Simulation summary

compound  space group  method  heat of formation [eV/atom]
Zn₂Al₇  P3̄1m  DFT-r2SCAN  0.03